Formula	Space group	Method	Result
Na3TlAt4	Cmmm	r2SCAN+rVV10	electron mass (along c) 0.31 m_e; electron mass (along b) 0.52 m_e; electron mass (along a) 0.61 m_e
orthorhombic PdSr₂H₄	Pnma, orthorhombic	r2SCAN	electron mass (along a) 0.58 m_e; electron mass (along b) 0.62 m_e; electron mass (along c) 2.1 m_e
monoclinic manganese(II) arsenate	P2₁/c, monoclinic	r2SCAN+U	electron mass (along b) 0.39 m_e; electron mass (at 9° from [10−1]) 0.41 m_e; electron mass (at 24° from the normal to the ab plane) 0.44 m_e
orthorhombic FrBCl₄	Pmn2₁, orthorhombic	r2SCAN+rVV10	electron mass (along a) 0.42 m_e; electron mass (along c) 0.46 m_e; electron mass (along b) 0.51 m_e
FeGeOSe	Pca21	r2SCAN	electron mass (along b) 2.1 m_e; electron mass (along a) 2.3 m_e; electron mass (along c) 2.9 m_e
trigonal SnMnTeO₆	P3̄1c, trigonal	r2SCAN+U	electron mass (in the ab plane) 0.32 m_e; electron mass (along c) 0.39 m_e
monoclinic Rb₂Be(SO₄)₂·2H₂O	P2₁/c, monoclinic	r2SCAN	electron mass (at 27° from [101]) 0.54 m_e; electron mass (across that direction) 0.57 m_e
triclinic Si₂Te₂I	P1̄, triclinic	r2SCAN+rVV10	electron mass (at 15° from [1−1−1]) 0.51 m_e; electron mass (at 14° from [110]) 0.80 m_e; electron mass (at 13° from c) 2.6 m_e
InGa2CrSe6	C2/c	r2SCAN	electron mass (at 8° from a) 0.90 m_e; electron mass (along b) 1.1 m_e; electron mass (at 8° from the normal to the ab plane) 5.0 m_e
monoclinic ordered Mg₀.₇₅Zn₀.₂₅O	Cm, monoclinic	r2SCAN	electron mass (along b) 0.33 m_e; electron mass (along a) 0.34 m_e; electron mass (normal to the ab plane) 0.35 m_e
triclinic C₂₆H₃₁N₃O₆	P1, triclinic	r2SCAN+rVV10	electron mass (at 8° from [110]) 7.7 m_e; electron mass (at 10° from [1−10]) 41 m_e
orthorhombic PdGeS₃	Cmc2₁, orthorhombic	r2SCAN+rVV10	electron mass (along a) 0.64 m_e; electron mass (along c) 3.2 m_e; electron mass (along b) 10 m_e